DFT results

We ran r2SCAN+rVV10 on the reaction SiHCl3(g) → SiCl3* + H* (dissociative adsorption) at two neighbouring rebonded atoms at a step's foot (bare Si and bare Si) on otherwise H-passivated Si(001)-2×1 surface with rebonded SB steps (lateral cell area of 4.73 nm²) and found that its d(Si-Si) of the new bond, product is 2.32 angstrom and its bond distance of the new H-Si bond in the product state is 1.49 angstrom.